First-principles data

With r2SCAN+rVV10, we obtain for Ni4Ca7Sr (P1) (+4.5% biaxial strain in the (100) plane) a density of states within about 0.4 eV of the Fermi energy of 0.814 states/eV per atom.